Simulation summary

Within r2SCAN0, spinel LiTi2O4 (Fd-3m, #227) is found to have an E_f of -3.2 eV/atom.
Bi2Ge3S6 (C2/m, #12) was studied in HSE06+SOC, where its σ/τ (no doping, third principal direction, T = 300 K) equals 0.00028 ×10¹⁸ per Ω m s, its σ/τ (no doping, third principal direction, T = 600 K) equals 0.033 ×10¹⁸ per Ω m s and its σ/τ (no doping, third principal direction, T = 900 K) equals 0.21 ×10¹⁸ per Ω m s.
Within r2SCAN, the 193Ir Mössbauer effect in Ti3NiIr2ZnAl2 (Amm2, #38) is found to have an Ir quadrupole splitting of 2.76 mm/s, a Vzz at the Ir nucleus of 17.8 ×10²¹ V/m² and a quadrupole asymmetry parameter for iridium of 0.17.
Within HSE06+SOC, mobile holes (h⁺) in KLiO (Cmce, #64) is found to have a Seebeck coefficient at 300 K and a carrier concentration of 1e+18 cm⁻³ of 813 μV K⁻¹, a Seebeck coefficient at 300 K and a carrier concentration of 1e+19 cm⁻³ of 614 μV K⁻¹, a Seebeck coefficient at 300 K and a carrier concentration of 1e+20 cm⁻³ of 416 μV K⁻¹ and a Seebeck coefficient at 300 K and a carrier concentration of 1e+21 cm⁻³ of 217 μV K⁻¹.
Within r2SCAN+SOC, Fe2RhPt8 (C2/m) is found to have a Fe orbital moment for magnetization along [0.60 0 1] of 0.077 μB, a Rh orbital moment for magnetization along [0.60 0 1] of 0.034 μB, a Fe orbital moment for magnetization along the b axis of 0.075 μB and a Rh orbital moment for magnetization along the b axis of 0.034 μB.
Within r2SCAN, Y5Pt2Ge5 (C2/m, #12) is found to have a Vzz at the Pt nucleus of 39.3 ×10²¹ V/m² and a quadrupole asymmetry parameter for platinum of 0.08.
An In self-interstitial (In_i) in ordered In0.875Al0.125As (F-43m, #216) was studied in r2SCAN+rVV10 with HSE06 band edges (remark: further charges may be stable), where its no. of unpaired e⁻ (charge +3) equals 0.00, its no. of unpaired e⁻ (charge +2) equals 1 and its no. of unpaired e⁻ (charge +1) equals 0.00.
Within r2SCAN with HSE06 band edges, Nb on Ti's site in TiSn7O16 (Immm) (remark: further charges may be stable) is found to have a classical nonradiative hole-trapping barrier (defect charge 0 before capture) of 1.43 eV and an Eem (radiative h⁺ capture, initial charge 0) of 2.07 eV.
Cu2AlBSe4 (I-4, #82) was studied in r2SCAN (remark: signs depend on the cell's orientation), where its second-harmonic generation coefficient d14 equals -3.16 pm/V.
Within r2SCAN, the 197Au Mössbauer spectrum of Sc5AuIn4 (P4/mmm) is found to have an Au quadrupole splitting of 0.83 mm/s, a Vzz at the Au nucleus of 7.78 ×10²¹ V/m² and a quadrupole asymmetry parameter for gold of 0.00.
NiSn3F9 (Cc, #9) was studied in r2SCAN+U shifted to the HSE06 gap, where its refractive index at a wavelength of 589 nm equals 1.33.
Within r2SCAN+SOC, InTe (R3m, #160) (remark: The undoped crystal's own electrons and holes change the coefficient by 10 μV/K or more up to 10¹⁸ per cm³ at 900 K, and the second set's often at heavier doping and lower temperature too. Those values hang on the gap, and on giving electrons and holes the same relaxation time. r2SCAN usually makes a gap too narrow. HSE06 gives these bands a gap of 0.90 eV) is found to have a S (undoped, τ ∝ 1/DOS, 300 K) of 683 μV K⁻¹.
Within r2SCAN+rVV10 with HSE06 band edges, a Te-on-Sc antisite defect (Te_Sc) in ScVTe2O8 (P21/c, #14) (growth conditions giving the lowest defect formation energy) (remark: further charges may be stable) is found to have a defect formation energy of the 0 charge state for EF at the valence band edge of 1.58 eV.
Within r2SCAN+rVV10, Au2S (P4/nmm, #129) is found to have a Vzz at the Au nucleus of -30.4 ×10²¹ V/m², a quadrupole asymmetry parameter for gold of 0.71, a magnitude of e²qQ/h at the Au site of 402 MHz and an Au NQR frequency ν_NQR (highest line) of 217 MHz.
Within r2SCAN, Sc4IrPd2Sn (R-3m, #166) is found to have a Vzz at the Ir nucleus of 7.73 ×10²¹ V/m², a quadrupole asymmetry parameter for iridium of 0.00, a magnitude of e²qQ/h at the Ir site of 152 MHz and an Ir NQR frequency ν_NQR (highest line) of 76.2 MHz.
a-YO0.91N0.39 deposited on 4H-SiC was studied in r2SCAN with hybrid band edges (remark: a learned potential made the glass; this method failed a lab check: barrier for electrons), where its ΔEc (YO0.91N0.39 relative to 4H-SiC) equals -0.393 eV.
Within r2SCAN, the 197Au Mössbauer effect in SrCa2AuN (P4/mmm, #123) is found to have an Au quadrupole splitting of -1.49 mm/s, a Vzz at the Au nucleus of -14.1 ×10²¹ V/m² and a quadrupole asymmetry parameter for gold of 0.00.
Within DD-RSH-CAM, Mg incorporated on the Ge sublattice (Mg_Ge) in zinc-blende Ge0.5Si0.5 (remark: further charges may be stable) is found to have a (0/−1) defect level above the top of the valence band of 0.40 eV, a (0/−1) defect level below the bottom of the conduction band of 0.61 eV, a (−1/−2) defect level above the top of the valence band of 0.77 eV and a (−1/−2) defect level below the bottom of the conduction band of 0.23 eV.
Co5Ir (Pmmn, #59) was studied in r2SCAN+SOC, where its Ir orbital moment for magnetization along the b axis equals 0.140 μB and its m_orb(Ir) for M ∥ c equals 0.138 μB.
Hf2Pt4Zn3 (C2/m, #12) was studied in r2SCAN, where its Vzz at the Hf nucleus equals 17.0 ×10²¹ V/m², its quadrupole asymmetry parameter for hafnium equals 0.19, its magnitude of e²qQ/h at the Hf site equals 1385 MHz and its Hf NQR frequency ν_NQR (highest line) equals 296 MHz.
a Cr(111) [Im-3m] contact on Bi2O3(10-1) [P21/c] was studied in r2SCAN+rVV10 with HSE06 band edges (remark: this method failed a lab check: a barrier's change between two metals on one substrate), where its n-type Schottky barrier height equals 0.64 eV.
The 197Au Mössbauer effect in Dy2Au2Sn (P42/mnm, #136) was studied in r2SCAN, where its Au quadrupole splitting equals -1.09 mm/s, its Vzz at the Au nucleus equals -10.3 ×10²¹ V/m² and its quadrupole asymmetry parameter for gold equals 0.03.
Within r2SCAN, the 197Au Mössbauer effect in YMgAu2Al2 (P-3m1, #164) is found to have an Au quadrupole splitting of 2.02 mm/s, a Vzz at the Au nucleus of 19.0 ×10²¹ V/m² and a quadrupole asymmetry parameter for gold of 0.00.
Within r2SCAN+rVV10, Rb2AuIBr6 (P21/c, #14) is found to have a magnitude of e²qQ/h at the Au site of 68.0 MHz and an Au NQR frequency ν_NQR (highest line) of 34.0 MHz.
Within r2SCAN, GdOsRhSi2 (I-4m2, #119) is found to have a Vzz at the Os nucleus of 4.96 ×10²¹ V/m² and a quadrupole asymmetry parameter for osmium of 0.00.
RuIrZn6 (Pmm2, #25) was studied in r2SCAN, where its quadrupole asymmetry parameter for ruthenium equals 0.60, its Vzz at the Ir nucleus equals -5.95 ×10²¹ V/m² and its quadrupole asymmetry parameter for iridium equals 0.19.
Within r2SCAN+SOC, Cr2FeGeN (Pmm2) is found to have an orbital magnetic moment of nitrogen with spins along the a axis of -0.002 μB and a N orbital moment for magnetization along the b axis of 0.003 μB.
Within r2SCAN+SOC, NaGdMo2O8 (I-4, #82) is found to have a MAE/V of 0.073 MJ/m³ and a magnetic anisotropy energy (MAE) of 0.070 meV per magnetic atom.
Within r2SCAN, CsAlF4·2H2O (C2/c) (at 300 K) is found to have a 100 × τ_4ph⁻¹/τ_total⁻¹ for heat-carrying modes of 11 and a percentage of κ_lat carried by phonon coherences of 35.
La4Ni3Pt (Pmm2, #25) was studied in r2SCAN, where its Vzz at the Pt nucleus equals 20.4 ×10²¹ V/m² and its quadrupole asymmetry parameter for platinum equals 0.03.
Within r2SCAN, Ti5In6 (Immm, #71) is found to have an elastic anisotropy index Aᵁ of 0.58.
Within r2SCAN, the 193Ir Mössbauer effect in CaIrPd (Imma, #74) is found to have an Ir quadrupole splitting of -2.36 mm/s, a Vzz at the Ir nucleus of -15.0 ×10²¹ V/m² and a quadrupole asymmetry parameter for iridium of 0.38.